Calculated properties

wurtzite AlN, v_Al–Sc_Al pair, charge -2, spin 1/2, about C1 symmetry, nucleus: N with 4 Al at 1.88 to 1.90 Å, 2.89 Å from the atom with the most spin by r2SCAN on HSE06 geometries (remark: in a test radical the isotropic part was over 25% off the all-electron value) → isotropic ¹⁴N hyperfine coupling a 4.58 MHz, axial ¹⁴N hyperfine coupling b (A∥ = a + 2b) 2.04 MHz
h-BN [P6₃/mmc, No. 194], Mg_B–B_N pair, at the measured lattice, charge +2, spin 1/2, about Cs symmetry, nucleus: N with 3 B at 1.45 to 1.49 Å, 3.11 Å from the atom with the most spin, mean of 2 alike by DFT-HSE06 → isotropic ¹⁴N hyperfine coupling a 0.97 MHz, axial ¹⁴N hyperfine coupling b (A∥ = a + 2b) 1.41 MHz, quadrupole coupling eQVzz/h of ¹⁴N 0.96 MHz, field-gradient asymmetry η 0.50, net spin on the atom (in its Voronoi cell) 0.025 electrons, net s spin on the atom (in its PAW sphere) 0.001 electrons